First-principles data

crystal & symmetry & system & method & remark & ν_res for phonon scattering [THz] \\
\hline
zinc-blende silicon carbide & - & Nb_{C} defect, defect charge +1, Nb relaxes away from the ideal site & r2SCAN + T-matrix & not checked against measurements; the defect's scattering is probably a little low; a weak resonance can come from the cell's size & 4.1 \\
wurtzite zinc oxide & P6₃mc & Mg_{Zn} defect, charge-neutral & PBEsol (partly with r2SCAN force constants) + T-matrix & not checked against measurements & 5.2 \\
wurtzite gallium nitride & - & Oᵢ defect, defect charge +1, spin magnetic moment 1 μB & PBEsol (partly with r2SCAN force constants) + T-matrix & not checked against measurements; the defect's scattering is probably a little low; a weak resonance can come from the cell's size; leaves out scattering by the defect's spin or reorientation; from a small supercell, whose images affect the defect strongly & 3.4 \\
zinc-blende InP & F-43m & Be on In's site, charge -1 & r2SCAN + T-matrix & not checked against measurements; the defect's scattering is probably a little low; a weak resonance can come from the cell's size & 3.2 \\
monoclinic gallium oxide & - & oxygen monovacancy (V_O), charge state +2, on the three-coordinate oxygen site next to two octahedrally coordinated gallium atoms & HSE06 (partly with r2SCAN force constants) + T-matrix & not checked against measurements; the defect's scattering is probably a little low; a weak resonance can come from the cell's size; a lower structure may have been missed; this charge state may not be the stable one & 2.0 \\
cubic BAs & - & Cu on B's site, charge -2 & PBEsol (partly with r2SCAN force constants) + T-matrix & not checked against measurements & 3.2 \\
diamond cubic silicon & - & Znᵢ defect, charge-neutral & r2SCAN + T-matrix & not checked against measurements & 2.7 \\
zinc-blende indium arsenide & - & indium monovacancy (V_In), net charge -3 e & HSE06 (partly with r2SCAN force constants) + T-matrix & not checked against measurements; the defect's scattering is probably a little low; a weak resonance can come from the cell's size; from a small supercell, whose images affect the defect strongly; a lower structure may have been missed; this charge state may not be the stable one & 2.5 \\
zinc-blende gallium phosphide & - & O_{P} defect, net charge +1 e & HSE06 (partly with r2SCAN force constants) + T-matrix & not checked against measurements; the defect's scattering is probably a little low; a weak resonance can come from the cell's size & 2.0 \\
c-boron nitride & - & As_{N} defect, charge-neutral & HSE06 (partly with r2SCAN force constants) + T-matrix & not checked against measurements & 8.3 \\
zinc-blende aluminum arsenide & F4̄3m & In_{Al} defect, charge-neutral & PBEsol (partly with r2SCAN force constants) + T-matrix & not checked against measurements & 1.8 \\
α-Al2O3 & R-3c & Au on Al's site, charge -2, Au relaxed off the site & PBEsol (partly with r2SCAN force constants) + T-matrix & not checked against measurements; the defect's scattering is probably a little low; a weak resonance can come from the cell's size & 2.3 \\
wurtzite aluminum nitride & P6₃mc & Ca_{Al} defect, net charge -1 e & r2SCAN + T-matrix & not checked against measurements; the defect's scattering is probably a little low; a weak resonance can come from the cell's size & 4.6 \\
indium gallium zinc oxide (ZnInGaO₄) & R3m & Se_{O} defect, ordered cell, site: O (nearest neighbors 1 Ga, 3 Zn), charge state: 0 & r2SCAN + T-matrix & not checked against measurements; the real, disordered material conducts heat much less well & 2.1 \\
diamond-cubic germanium & - & Y_{Ge} defect, defect charge -1, Y relaxes away from the ideal site & HSE06 (partly with r2SCAN force constants) + T-matrix & not checked against measurements; from a small supercell, whose images affect the defect strongly; rough, as an atom is too loosely held to be harmonic & 1.1 \\
wurtzite beryllium oxide & P6₃mc & As_{O} defect, net charge -1 e & r2SCAN + T-matrix & not checked against measurements; the defect's scattering is probably a little low; a weak resonance can come from the cell's size; the change in the bonds probably reaches beyond the atoms calculated & 5.2 \\
w-indium nitride & - & O_{N} defect, net charge +1 e & PBEsol (partly with r2SCAN force constants) + T-matrix & not checked against measurements; the defect's scattering is probably a little low; a weak resonance can come from the cell's size; the host's gap nearly or wholly closes in this functional & 5.4 \\
zinc-blende GeSi & - & Pt_{Ge} defect, ordered model, charge q = 0 & r2SCAN + T-matrix & not checked against measurements; rough, as its electronic state depends on the k-points; the real, disordered material conducts heat much less well; rough, as an atom is too loosely held to be harmonic & 0.67 \\
cubic diamond (carbon) & - & Al_{C} defect, charge state +1, 2 unpaired electrons & HSE06 (partly with r2SCAN force constants) + T-matrix & not checked against measurements; leaves out scattering by the defect's spin or reorientation; rough, as its spin state depends on the k-points & 10 \\
zinc-blende BP & F-43m & As on P's site, neutral & PBEsol (partly with r2SCAN force constants) + T-matrix & not checked against measurements & 5.5 \\
rutile germanium dioxide & P4₂/mnm & Cl_{O} defect, net charge +1 e & r2SCAN + T-matrix & not checked against measurements; the defect's scattering is probably a little low; a weak resonance can come from the cell's size; rough, as an atom is too loosely held to be harmonic & 2.1 \\
rock-salt magnesium oxide & - & Cu_{Mg} defect, net charge -1 e & PBEsol (partly with r2SCAN force constants) + T-matrix & not checked against measurements; the defect's scattering is probably a little low; a weak resonance can come from the cell's size & 2.8 \\
rutile SnO2 & P42/mnm & Er on Sn's site, charge -1 & r2SCAN + T-matrix & not checked against measurements; the defect's scattering is probably a little low; a weak resonance can come from the cell's size & 2.1 \\
zinc-blende gallium arsenide & - & Cl_{As} defect, net charge +2 e & r2SCAN + T-matrix & not checked against measurements; the defect's scattering is probably a little low; a weak resonance can come from the cell's size; rough, as a distortion around the defect is nearly unstable & 1.6 \\
β-silicon nitride & P6₃/m & Oᵢ defect, charge-neutral & PBEsol (partly with r2SCAN force constants) + T-matrix & not checked against measurements; this method makes the pure crystal's conductivity far too high & 5.0 \\